Calculated properties

According to r2SCAN+rVV10, C9H6Br3N (P-1) has a field gradient Vzz (N) of -7.20 ×10²¹ V/m², a field gradient's asymmetry (N) of 0.09, a quadrupole coupling size (N) of 3.56 MHz and a highest NQR line (N) of 2.75 MHz. At the r2SCAN meta-GGA level, GaPtTh (P-62m) shows an electrons per atom (filled shells, Ga 4s) of 1.1, a band centre from the Fermi level (filled shells, Ga 4s) of -6.53 eV, an electrons per atom (filled shells, Ga 4p) of 2.1 and a band centre from the Fermi level (filled shells, Ga 4p) of -2.84 eV. According to r2SCAN meta-GGA, AuCuMg2 (Fm-3m) has a nearest neighbours (Mg–Au) of 2.77 Å and a nearest neighbours (Mg–Cu) of 2.77 Å. According to r2SCAN+U, Na3Cr3MoO8 (C2/m) has an energy above hull of 52 meV/atom and a density of 4.44 g/cm³. According to r2SCAN meta-GGA, FeNi2P (Pnma) has an energy of formation of -0.3 eV/atom. According to r2SCAN+SOC, Ag6F12In (R-3) has an orbital moments (spins along c, Ag) of 0.076 μB and an orbital moments (spins along a, Ag) of 0.083 μB. At the r2SCAN meta-GGA level, Ac5Bi2ClO10 (C2/m) shows a volume of 20 Å³/atom. At the r2SCAN meta-GGA level, C2GaSbTi4 (P-6m2) shows an interband ε2 (0.5 eV) of 79, an interband ε2 (0.75 eV) of 49, an interband ε2 (1 eV) of 34, an interband ε2 (1.25 eV) of 28, an interband ε2 (1.5 eV) of 26 and an interband ε2 (2 eV) of 17.